Relaxed structures from a DFT study of cleavage through a sheet of Sc on Co sites in the (111) plane of CoSi2 (Fm-3m); fluorite-type structure, 2.05 Sc per nm² or 1 per 4 primitive cells of the plane, neutral cell, cut between atomic planes 1.53 Å apart, with Si outermost on both sides

They can include metastable forms, forms that only their symmetry keeps from distorting, and reference structures, such as a clean host or a free molecule. Many lattices were held, and may come from another functional. Learned potentials proposed many of the starting structures, and made any amorphous part.

A slab (15 Co, 1 Sc and 32 Si atoms), relaxed in r2SCAN with the first 16 atoms held:
48
Lattice="7.5133 0 0 3.7567 6.5068 0 0 0 23.2" pbc="T T F"
Co 3.756 2.169 10.084
Co 7.513 2.169 10.084
Co 5.635 5.422 10.084
Co 9.391 5.422 10.084
Si 0 0 10.851
Si 3.756 0 10.851
Si 1.878 3.253 10.851
Si 5.635 3.253 10.851
Si 3.756 2.169 12.385
Si 7.513 2.169 12.385
Si 5.635 5.422 12.385
Si 9.391 5.422 12.385
Co 0 0 13.151
Co 3.756 0 13.151
Co 1.878 3.253 13.151
Co 5.635 3.253 13.151
Si 5.641 3.255 6.372
Si 9.388 3.255 6.372
Si 3.758 6.506 6.362
Si 7.515 6.5 6.372
Co 1.88 1.084 7.015
Co 5.635 1.084 7.017
Co 3.758 4.336 7.015
Co 7.515 4.337 7.025
Si 3.757 2.168 7.786
Si 7.515 2.169 7.787
Si 5.637 5.421 7.787
Si 9.392 5.421 7.787
Si 1.876 1.083 9.313
Si 5.637 1.083 9.313
Si 3.757 4.34 9.313
Si 7.513 4.337 9.322
Si 1.877 1.084 13.925
Si 5.636 1.083 13.925
Si 3.756 4.339 13.925
Si 7.513 4.338 14.045
Si 0 0 15.413
Si 3.756 0.063 15.399
Si 1.93 3.223 15.401
Si 5.58 3.221 15.399
Co 1.897 1.094 16.229
Co 5.616 1.095 16.23
Co 3.757 4.316 16.229
Si 3.756 2.169 16.791
Sc 7.505 4.342 17.108
Si 7.512 1.454 17.497
Si 5.006 5.785 17.503
Si 10.009 5.78 17.497

A slab (15 Co, 1 Sc and 32 Si atoms), relaxed in r2SCAN with the first 16 atoms held:
48
Lattice="7.5133 0 0 3.7567 6.5068 0 0 0 23.2" pbc="T T F"
Co 3.757 2.168 10.084
Co 7.514 2.168 10.084
Co 5.636 5.421 10.084
Co 9.392 5.421 10.084
Si 1.879 3.252 10.851
Si 5.636 3.252 10.851
Si 3.757 6.506 10.851
Si 7.514 6.506 10.851
Si 3.757 2.168 12.385
Si 7.514 2.168 12.385
Si 5.636 5.421 12.385
Si 9.392 5.421 12.385
Co 1.879 3.252 13.151
Co 5.636 3.252 13.151
Co 3.757 6.506 13.151
Co 7.514 6.506 13.151
Si 5.639 3.255 6.379
Si 9.388 3.254 6.379
Si 3.757 6.506 6.366
Si 7.514 6.501 6.379
Co 1.879 1.084 7.019
Co 5.635 1.084 7.019
Co 3.757 4.336 7.019
Co 7.514 4.337 7.046
Si 3.757 2.168 7.79
Si 7.515 2.165 7.785
Si 5.633 5.421 7.785
Si 9.394 5.424 7.785
Si 1.878 1.083 9.319
Si 5.636 1.083 9.319
Si 3.757 4.338 9.319
Si 7.514 4.337 9.34
Si 5.61 1.048 13.875
Si 1.861 1.124 13.875
Si 3.801 4.332 13.875
Si 7.514 4.337 13.963
Si 5.768 3.037 15.429
Si 9.512 3.474 15.429
Si 3.757 6.506 15.364
Si 7.262 6.499 15.429
Co 5.455 0.779 16.173
Co 1.706 1.393 16.173
Co 4.112 4.333 16.173
Si 3.757 2.168 16.693
Si 7.21 1.776 17.019
Si 9.884 5.354 17.019
Si 5.448 5.88 17.019
Sc 7.514 4.337 17.164

A periodic cell of the crystal with a sheet of the guest (Co15ScSi32), relaxed in r2SCAN with its height free:
{"group": "R-3m", "cell": {"a": 7.513, "c": 37.661}, "sites": [["Co", "3b", 0, 0, 0.5], ["Co", "6c", 0, 0, 0.2493], ["Co", "9d", 0, 0.5, 0.5], ["Co", "9e", 0, 0.5, 0], ["Co", "18h", 0.0024, 0.5012, 0.2491], ["Sc", "3a", 0, 0, 0], ["Si", "6c", 0, 0, 0.0709], ["Si", "6c", 0, 0, 0.1876], ["Si", "6c", 0, 0, 0.3101], ["Si", "6c", 0, 0, 0.4393], ["Si", "18h", 0.0001, 0.5, 0.1871], ["Si", "18h", 0.0027, 0.5013, 0.4394], ["Si", "18h", 0.0053, 0.5026, 0.9357], ["Si", "18h", 0.0435, 0.5218, 0.3084]]}

A periodic cell of the crystal with a sheet of the guest (Co15ScSi32), relaxed in r2SCAN with its height free:
{"group": "R32", "cell": {"a": 7.513, "c": 37.202}, "sites": [["Co", "3a", 0, 0, 0], ["Co", "6c", 0, 0, 0.2501], ["Co", "9d", 0, 0.5048, 0], ["Co", "9e", 0, 0.5599, 0.5], ["Co", "18f", 0.0008, 0.4868, 0.7508], ["Sc", "3b", 0, 0, 0.5], ["Si", "6c", 0, 0, 0.0618], ["Si", "6c", 0, 0, 0.1888], ["Si", "6c", 0, 0, 0.3128], ["Si", "6c", 0, 0, 0.4282], ["Si", "18f", 0.0007, 0.4967, 0.6875], ["Si", "18f", 0.0032, 0.5084, 0.9391], ["Si", "18f", 0.0044, 0.5192, 0.4362], ["Si", "18f", 0.0419, 0.4752, 0.8115]]}
